Computed values

Q: What does DFT (r2SCAN) give for a (100)-oriented surface of NiCoScGe2 in No. 119 (7.6 Å slab)?
A: The net magnetic moment μ is 0.0 μB/atom.

Q: What does DFT (r2SCAN) give for a (10-10) film of Mn2Ge (about 14 Å thick, with Ti for the outermost Mn) (remark: doubtful)?
A: The net magnetic moment μ is 1.7 μB/atom.

Task: estimate the HSE06+D3 result for Pt3VS4Se4 in No. 6.
Answer: net magnetic moment μ 0.1 μB/atom

Task: estimate the r2SCAN+D3(BJ) result for a (100)-oriented surface of ReCs2FBr5 in No. 107 (7.5 Å slab) (remark: not the ground state).
Answer: net magnetic moment μ 0.3 μB/atom

Task: estimate the hybrid DFT (HSE06) result for a (100)-oriented surface of Ni3CoFe2 in No. 65 (5.2 Å slab).
Answer: net magnetic moment μ 1.8 μB/atom

Q: What does hybrid DFT (HSE06) give for a (10-10)-oriented surface of Mo2FeRbO8 in No. 147 (14.8 Å slab) (remark: not the ground state)?
A: The net magnetic moment μ is 0.4 μB/atom.

Q: What does HSE12 give for a nanosheet of Pd2MnO6 in No. 162 (1L)?
A: The net magnetic moment μ is 0.3 μB/atom.

Q: What does hybrid DFT (HSE06) give for CrRbI3 in No. 12?
A: The net magnetic moment μ is 0.8 μB/atom.

Q: What does DFT (r2SCAN) give for the (11-20) surface of Rh2Co5Ni in R3m (6.4 Å film)?
A: The net magnetic moment μ is 1.5 μB/atom.

Task: estimate the mBEEF result for a (11-20)-oriented surface of CrKS2 in No. 164 (5.4 Å slab).
Answer: net magnetic moment μ 0.6 μB/atom

Q: What does DFT-PBEsol give for a (110)-oriented surface of full-Heusler Co2CrGe (8.0 Å slab)?
A: The net magnetic moment μ is 0.7 μB/atom.

Task: estimate the DFT-PBEsol result for CuMg2F8 in No. 12.
Answer: net magnetic moment μ 0.1 μB/atom

Task: estimate the vdW-DF2 result for a (11-20)-oriented surface of CoLaPoO6 in No. 149 (10.4 Å slab).
Answer: net magnetic moment μ 0.1 μB/atom

Q: What does r2SCAN+rVV10 give for the (110) surface of Ti4NiZn in P4/mmm (6.3 Å film)?
A: The net magnetic moment μ is 0.5 μB/atom.

Task: estimate the DFT (r2SCAN) result for the (001) surface of Ti4VN4 in I4/m (6.3 Å film).
Answer: net magnetic moment μ 0.1 μB/atom

Q: What does DFT-PBEsol give for the (11-20) surface of CoNiCu2 in R3m (7.4 Å film)?
A: The net magnetic moment μ is 0.6 μB/atom.

Q: What does HISS give for NiCo3Ca4O4 in No. 69?
A: The net magnetic moment μ is 0.3 μB/atom.

Q: What does BEEF-vdW give for a (100)-oriented surface of InNi3 in No. 139 (3.8 Å slab)?
A: The net magnetic moment μ is 0.3 μB/atom.

Q: What does PBEsol+SOC give for GdKTe4 in No. 125?
A: The net magnetic moment μ is 1.1 μB/atom.

Q: What does DFT (r2SCAN) give for the (110) surface of FePt4Zn in P4/mmm (7.7 Å film)?
A: The net magnetic moment μ is 0.7 μB/atom.

Q: What does hybrid DFT (HSE06) give for the (110) surface of Sc2CoGa in Fm-3m (6.8 Å film) (remark: not the ground state)?
A: The net magnetic moment μ is 0.2 μB/atom.

Task: estimate the hybrid DFT (HSE06) result for Pd4Ni4PtFeMn2 in No. 1.
Answer: net magnetic moment μ 1.4 μB/atom

Q: What does DFT (r2SCAN) give for TbTaO4 in C2/c?
A: The net magnetic moment μ is 1.0 μB/atom.

Task: estimate the DFT-PBEsol result for a (10-10)-oriented surface of NiPt5 in No. 189 (16.3 Å slab).
Answer: net magnetic moment μ 0.2 μB/atom